DFT results

1. GaN, vacancy–Sn complex (V_N–Sn_Ga), charge +1, spin 1/2, about C1 symmetry, nucleus: Ga with 4 N at 1.93 to 1.95 Å, 3.13 Å from the atom with the most spin: PBEsol on HSE06 geometries ⁶⁹Ga quadrupolar coupling constant C_Q -4.69 MHz, Voronoi spin population of the atom 0.008 electrons
2. beta-Ga2O3 (C2/m), Ca on Ga's site next to Cl on O's site, charge +2, spin 1, on the Ga site with 4 O at a mean 1.84 Å and the O site with 3 Ga at a mean 1.91 Å, about C1 symmetry, nucleus: Ga with 6 O at 1.88 to 2.07 Å, 3.89 Å from the atom with the most spin: HSE06 hybrid DFT ⁶⁹Ga quadrupolar coupling constant C_Q -28.1 MHz, asymmetry parameter of the electric-field-gradient (EFG) tensor 0.77, Voronoi spin population of the atom -0.011 electrons, integrated s spin density inside the atomic PAW sphere -0.006 electrons, l = 1 component of the spin population in the atom's PAW sphere -0.009 electrons